First-principles data

At the HSE06 hybrid DFT level, Pt2Mo-type MoNi2 shows an E_form of 0.06 eV atom⁻¹.
At the r2SCAN meta-GGA level, Ac2CdO4 (space group I4/mmm) shows an E_form of -2.74 eV atom⁻¹.